As2 Cs2 Mg1 Yb1 in P4̄m2, No. 115 by r2SCAN+rVV10 → enthalpy of formation -0.96 eV per atom
Ba2Mg3ZnSn4 in P-4m2 by DFT (r2SCAN) → resistivity × MFP, worst axis 402 ×10⁻¹⁶ Ω m²
CaLaTi2O6 in P2 by hybrid DFT (HSE06) → maximum absolute site-projected moment within Ti spheres 0.62 μB
Ag1 La1 Se4 Sr2 in P2/m, No. 10 by r2SCAN+rVV10 → effective mass of electrons in the [101] direction 0.36 m_e, electron effective mass along [010] 0.36 m_e, effective mass of electrons in the [101̄] direction 5.9 m_e